Compound & Symmetry & Functional & Remark & Result \\
\hline
Sc$_6$ThHf$_7$N$_{14}$(2$\bar{1}$$\bar{1}$3) & R$\bar{3}$, #148 & DFT-r2SCAN & - & surface formation energy 1.64 J m-2 \\
LiMnPd$_{14}$S$_{16}$ & Cm, #8 & DFT-r2SCAN & the magnetic order is undecided & largest atom-resolved magnetic moment 3.75 μ_B; magnetization 0.09 T; energy by which FM order is favored over the best competing order 3 meV per magnetic atom \\